ZnO, substitutional Mn on the Zn site (MnZn), charge 0, spin 5/2, about C3v symmetry, nucleus: O with 3 Zn at 1.96 to 1.97 Å and 1 Mn at 2.04 Å, 2.04 Å from the atom with the most spin by DFT-HSE06 -> local p-channel spin population (PAW-sphere projection) 0.034 electrons
monoclinic HfO$_{2}$, Sr-N pair (SrHf–NO), charge +2, spin 1/2, on the O site with 3 Hf at a mean 2.08 Å, about C1 symmetry, nucleus: O with 1 N at 1.38 Å and 3 Hf at 2.24 to 2.37 Å, 1.38 Å from the atom with the most spin by DFT-HSE06 -> local p-channel spin population (PAW-sphere projection) 0.076 electrons